Computed values

1. amorphous form of InGaZnO4, In atom (bonded to 6 O; 3.65 Å from the defect) at an O vacancy (charge +2; the missing O was bonded to 1 In, 1 Ga and 1 Zn; nearest metals Zn at 2.3 Å, In at 2.6 Å, Ga at 2.7 Å, Zn at 3.2 Å and In at 3.4 Å): HSE06 on r²SCAN geometries (remark: such values missed their lab check, which had only other elements; a learned potential made the glass) quadrupole coupling C_Q of ¹¹⁵In -138 MHz